rhombohedral MnVSe2 (space group R-3m) | r2SCAN | mass per unit volume: 5.65 g/cm³ | energy above the convex hull of competing phases: 68 meV/atom | E_coh per atom: 4.17 eV atom⁻¹
tetragonal Ce2PtIn8 (space group P4/mmm) | r2SCAN | K_0: 65 GPa
hexagonal Ca2Tb3Si3 (space group P63/mcm) | PBEsol | V/N: 24.7 Å³ per atom
rhombohedral CdAs2Te4 (space group R-3m) | HSE06 | theoretical direct band gap: 0.92 eV
LiCoP3O9 (space group P212121) | r2SCAN+U | ΔE_f: -2.35 eV atom⁻¹
Zn2TeCl2 (space group I-4m2) | r2SCAN+D4 | mass per unit volume: 4.25 g/cm³ | energy above the convex hull of competing phases: 84 meV/atom
rhombohedral Y2O3 (space group R-3c), compare: structure | LDA against the same structure | LDA energy relative to the lower-energy structure reported for its trial: 51 meV/atom
RbCo2O3 (space group Cc) | r2SCAN+U | ΔE_f: -1.33 eV atom⁻¹
trigonal Ca3PtI4 (space group P-3m1) | HSE06 | theoretical energy band gap: 1.96 eV
rhombohedral Li2YPt2As2 (space group R-3m) | r2SCAN | V/N: 18.0 Å³ per atom
tetragonal Tl2ZnTe4 (space group I-42d) | HSE06 | theoretical energy band gap: 0.00 eV
orthorhombic YCuSe2 (space group Pnma) | r2SCAN | magnetic moment per atom: 0.00 μB/atom
tetragonal LaMn4Sn2 (space group P4/nmm) | r2SCAN | largest local moment: 4.00 μB | net magnetization: 0.30 T | abs(P(E_F)): 2 % | magnetic energy difference ΔE = E_other − E_FM (lowest-energy other order): -144 meV per magnetic atom
cubic LiTiF3 (space group Pm-3m) | r2SCAN | ΔE_f: -2.79 eV atom⁻¹
tetragonal spinel MgMn2O4 | a study of an altermagnet's splitting in HSE06 (with r2SCAN+U's k-mesh correction) | mean AM spin splitting at the HSE06 level: 0.082 eV
monoclinic Si2H6Te (space group P21) | r2SCAN+rVV10 | magnetic moment per atom: 0.00 μB/atom